First-principles data

GaN (gallium nitride), calcium-for-gallium substitution next to a nitrogen vacancy, charge +1, spin 1/2, about Cs symmetry, nucleus: Ga with 4 N at 1.92 to 1.99 Å, 5.31 Å from the atom with the most spin, mean of 2 alike by PBEsol on HSE06 geometries (remark: rough, as it's sensitive to the k-mesh; the isotropic part lacks core polarization) => isotropic ⁶⁹Ga hyperfine coupling a 30.0 MHz, axial ⁶⁹Ga hyperfine coupling b (A∥ = a + 2b) 1.61 MHz